Calculated properties

We ran HSE06 hybrid DFT on a neutral titanium-site vacancy (site 3 of 3) in VTi3HfN5 (No. 8) (30-atom cell, chemical potentials of the pure elements) (remark: doubtful: it includes the strain energy of another functional's geometry) and found that its E_f is 0.91 eV.